| compound | case | method | remark | result |
|---|---|---|---|---|
| non-crystalline HfO₂ with 6.7 surface OH groups per square nanometer | reaction C4H12NSi* + H2 → C4H13NSi + H* at a full inhibitor layer of bis(dimethylamino)dimethylsilane (bound by SiMe2(NMe2)2 + H* → SiC4H12N* + C2H7N; 1.7 per nm²), 1.19 nm² supercell | optB88-vdW//r²SCAN+rVV10 | r2SCAN+rVV10 missed its lab check on layers' densities and losses; from a constrained structure, not a true saddle; one patch of a glass that a learned potential made | reaction barrier from the adsorbed state 2.73 eV; TS energy relative to separated reactants 2.63 eV |
| the fcc Rh(111) / 4 atomic planes of W2N (fcc metal with ordered N in half of its octahedral holes)(001) / fcc Rh(111) junction | listed from the bottom up, matched at 15:5:15 surface cells, strained by up to 2%, each crystal's close-packed rows turned from the last one's by 4° then 4°, the two leads aligned | DFT (r2SCAN) | an idealized interface; a layer is distorted or partly rebuilt; a lower structure may exist | bottom Rh net Bader charge per unit interface area -3.6 e/nm²; Q_Bader/A of the W₂N 7.2 e/nm²; electrons lost per unit area by the upper Rh (Bader analysis, negative if gained) -3.6 e/nm² |
| bare NiSi(010), in the setting Pnma, whose b is the shortest axis | C atom (in C2H3O; bonded to O and C, and to Si and Ni of the surface) of reacted acetic acid (split into C2H3O (on Ni and Si) and OH (on Si)), coverage 0.89 per nm² | r²SCAN+rVV10 | the thin slab distorts; the surface is metastable, as it has a lower form; other products may be lower | internuclear distance of the carbon-oxygen bond 1.37 Å; internuclear distance of the carbon-carbon bond 1.50 Å; C–Si bond length to the surface 1.86 Å; C–Ni bond length to the surface 2.21 Å; height along the surface normal, measured from the adsorbate-free slab's topmost heavy atom 1.4 Å |
| freestanding 1T-ZrS₂ monolayer with one S adatom | - | r²SCAN+rVV10 | - | stable defect charge q (EF = midgap) 0.00 e |
| gas-phase reaction Bi(NEt2)3 → Bi(NEt2)2 + NEt2 | - | a collision-limit estimate on ωB97M(2)//PBE0-D3(BJ) | not checked against measurements | log10 of the upper limit to the high-pressure-limit rate constant (s⁻¹) at 200 °C -0.5; log10 of the upper limit to the high-pressure-limit rate constant (s⁻¹) at 300 °C 3.2; log10 of the upper limit to the high-pressure-limit rate constant (s⁻¹) at 400 °C 5.8 |
| a 4-layer stack of BN in Ab Bc Ab Bc stacking | sites lettered from the bottom, anions in capitals, in an applied vertical field D/ε0, positive upward, atoms held fixed, steps are vacuum above minus below, without the applied field's own drop | r²SCAN+rVV10 | not checked against measurements | electrostatic potential step at D/ε0 = -2 V/nm -1528.7 mV; electrostatic potential step at D/ε0 = -1 V/nm -706.5 mV; electrostatic potential step at D/ε0 = -0.4 V/nm -213.0 mV; electrostatic potential step at D/ε0 = 0 V/nm 115.9 mV; electrostatic potential step at D/ε0 = 0.4 V/nm 444.9 mV; electrostatic potential step at D/ε0 = 1 V/nm 938.3 mV |
| the transition state of the gas-phase oxidative addition Pt(CH3)2(CO) + NH3 → PtH(CH3)2(NH2)(CO) | singlet path | ωB97X-D3(BJ) | - | interatomic distance R(N-H) of the cleaving bond 1.89 Å; Mayer bond order (MBO) of the N–H bond being broken 0.23; length of the forming Pt–N bond 2.06 Å; Mayer bond order between the bond-forming Pt and N atoms 0.72; length of the forming Pt–H bond 1.53 Å; Mayer bond order between the bond-forming Pt and H atoms 0.82 |
| rock salt Al0.67Sc0.33N with Ge on 18.8% of the cation sites and compensating vacancies on 6.25% of the cation sites | stress-free, one quasi-random Al20Sc16Ge9N48 cell | DFT-PBEsol | not checked against measurements | a-axis length 4.251 Å |